1. Pr:HfO$_{2}$ in the antipolar Pbca phase, 6.25 cation% Pr, with compensating V_O on 1.56% of O sites, stress-free, one quasi-random Hf30Pr2O63 cell: r2SCAN+rVV10 ECN(Pr) 7.0, mean bond length at Pr sites 2.377 angstrom, ECN(Hf) 6.6, mean bond length at Hf sites 2.129 angstrom, ECN(O) 3.3, mean bond length at O sites 2.134 angstrom